Simulation summary

Ru2YP2 (I4/mmm) by AM05 => density of states within about 0.2 eV of the Fermi level 0.380 states/eV per atom
In4Al3P4Bi3 (R3m) by DFT-r2SCAN => volume 28.3 Å³/atom
zincblende BeS (F-43m), -1% biaxial strain in the (110) plane by PET-MAD-S 1.6 (machine-learned potential) => lowest optical phonon at the zone centre (negative if imaginary) 574.8 cm⁻¹
ScInN2 (C2/m), +2.4% uniaxial strain along [001] by DD-RSH-CAM => theoretical smallest direct gap 2.558 eV